DFT results

Q: What does optB88-vdW give for LaRhSi2 (100) [P21/m, No. 11] (8.8 Å slab)?
A: The density of states within about 0.2 eV of the Fermi level is 0.484 states/eV per atom.

Task: estimate the optB86b-vdW result for a Bi atom occupying a S lattice site (Bi_S) (site 2 of 2) in Hf2TaS4Se2 [P-3m1, No. 164] (1 in every 16 substituted).
Answer: density of states within about 0.4 eV of the Fermi level 0.325 states/eV per atom